Computed values

| Compound | Symmetry | System | Functional | Calculated energy gap [eV] |
|---|---|---|---|---|
| InGaSe₃ | - | atomically thin sheet | HSE03 | 0.99 |
| Pb₂SbVO₆ | Amm2 | - | HSE06 | 0.00 |